When a Ga dopant on a Zn site in BaZnP2O7 [P-1] (1 in every 4 substituted) is calculated with DD-RSH-CAM, the calculated largest Eg near the Fermi energy is 4.266 eV, the calculated HOMO-LUMO gap is 3.801 eV, the total spin magnetic moment of the cell is 1 Bohr magnetons and the max. atomic spin moment ms is 0.263 Bohr magnetons.

We ran DFT (r2SCAN) on a neutral Ge vacancy defect (site 9 of 11) in ordered Sn0.0625Ge0.9375 [Amm2] (32-atom supercell) and found that its calculated HOMO-LUMO gap is 0.000 eV.

When Sr6Au9Ag3Al10Cd2 [P1] (middle pair) is calculated with r2SCAN+SOC, the D(E) averaged from about 0.4 eV below to about 0.4 eV above EF is 0.451 states/eV per atom.

We ran DFT (PBEsol) on a (11-20)-oriented LaAuZnAs2 surface [P3m1] (d_slab = 4.3 Å) and found that its surface formation energy is 0.66 J/m².

We ran DFT (r2SCAN) on a (10-10)-oriented LiTl2TiCl6 surface [P-3m1] (d_slab = 5.9 Å) and found that its max. atomic spin moment ms is 0.851 Bohr magnetons.

When a (11-20)-oriented NiB4 surface [R-3m] (d_slab = 8.7 Å) is calculated with DFT (PBEsol), the surface formation energy is 2.51 J/m².

We ran hybrid DFT (HSE06) on neutral interstitial Sc in ScZr4Se8 [R-3m] (26-atom host supercell, chemical potentials taken from the elemental phases) (remark: doubtful: it includes the strain energy of another functional's geometry) and found that its energy of formation is -1.55 eV.

We ran r2SCAN-L on Mn5Si3-type Nb5Si3 and found that its D(E) averaged from about 0.4 eV below to about 0.4 eV above EF is 0.694 states/eV per atom.

We ran DFT (r2SCAN) on a (010)-oriented TaCo surface [Cmcm] (d_slab = 4.1 Å) and found that its D(E) averaged from about 0.2 eV below to about 0.2 eV above EF is 1.341 states/eV per atom.

When Nb2Ta2VAl [C2/m] is calculated with DFT (r2SCAN), the E_form is -0.04 eV atom⁻¹.

We ran PET-MAD-S 1.6 (machine-learned potential) on an In dopant on a Ge site in Pt3Ge2Si2 [P-1] (1 in every 10 substituted) and found that its energy of substitution is 0.16 eV.

When Al3BAsP3 [Cm] is calculated with GFN1-xTB (tight binding), the longitudinal wave velocity of the polycrystalline aggregate is 7.034 km/s, the polycrystalline shear wave velocity is 3.907 km/s and the elastic Debye temperature θD is 485.3 K.

In the lab, undoped AgGaS2 (I-42d) shows a band gap of 2.62 eV (298 K). When an In dopant on a Ga site in chalcopyrite AgGaS2 (6.25% In-doped) is calculated with r2SCAN+D4, the calculated largest Eg near the Fermi energy is 1.549 eV and the calculated HOMO-LUMO gap is 1.549 eV.

When a Cu dopant on a Ga site (site 3 of 5) in Ba2Ga7Sn [C222] (1 in every 21 substituted) is calculated with DFT (PBEsol), the energy of substitution is 0.40 eV.

We ran hybrid DFT (HSE06) on a neutral Ta vacancy defect (next to 5 Ge, 8 Ta and 2 V) in Ta9VGe6 [Amm2] (32-atom supercell) and found that its D(E) averaged from about 0.4 eV below to about 0.4 eV above EF is 0.401 states/eV per atom.

When an Y dopant on a Ti site (12-fold site) in Ti5Se4 [I4/m] (1 in every 15 substituted) is calculated with DFT (r2SCAN), the length of lattice vector a is 9.812 Å, the length of lattice vector c is 3.512 Å, the ⟨d⟩ from the doped site to its 12 NNs is 2.916 Å and the relative change in mean atomic volume is 3.233 %.

When WMoSi2C4 [P3m1] is calculated with DFT (PBEsol), the lowest optical-branch frequency at the BZ center (negative for an imaginary mode) is 65.94 cm-1.

When a neutral N vacancy defect (site 1 of 3) in ordered In0.6Al0.4N [R-3m] (70-atom host supercell, chemical potentials taken from the elemental phases) is calculated with r2SCAN+SOC, the energy of formation is 3.13 eV.

We ran DFT (r2SCAN) on a (100)-oriented Sr2In2O5 surface [C2/m] (d_slab = 19.2 Å) and found that its EA is 2.23 eV.

When a (100)-oriented BaAuAl2Ge surface [I4mm] (d_slab = 8.9 Å) is calculated with DFT (r2SCAN), the electron work function is 3.49 eV.

When a Te dopant on an Ir site in CoSb2-type IrN2 (1 in every 16 substituted) is calculated with SevenNet-l3i5 (machine-learned potential), the energy of substitution is 1.66 eV.

We ran DFT (r2SCAN) on a neutral Al-on-Y antisite in Y3AlO6 [R-3] (40-atom cell) and found that its average displacement of first-nearest-neighbor atoms away from the defect site is -0.174 Å and its largest displacement of a host atom is 0.595 Å.

We ran DFT (PBEsol) on a (11-20)-oriented NaCu4S4 surface [P-3m1] (d_slab = 5.6 Å) and found that its calculated bandgap is 0.00 eV.

When a neutral Mn vacancy defect (9-fold site) in Mn12Ge5 [R32] (34-atom supercell) is calculated with DFT (r2SCAN), the average displacement of first-nearest-neighbor atoms away from the defect site is -0.060 Å and the largest displacement of a host atom is 0.182 Å.